DFT results

RPBE//rev-vdW-DF2 predicts that surface-bound Ti(CH₃C(CH₃)O) on Al₃Ti (110), Al-terminated (remark: the same calculation in rev-vdW-DF2 missed its lab check) has a formation energy (against Ti(s), CH4(g), H2O(g) and H2(g)) of 2.59 eV.
one-shot HSE06 on r2SCAN+rVV10 orbitals and geometries gives a free-standing (-201) film of 6 cation layers cut from β (C2/m) Ga2O3 (indexed on a 12.2 × 3.0 × 5.8 Å cell, bare) (remark: not checked against measurements; the k-mesh can miss a band edge) an ionisation energy (mean of both faces) of 8.87 eV, an electron affinity (mean of both faces) of 4.77 eV and a calculated band gap (counting any surface states) of 4.09 eV.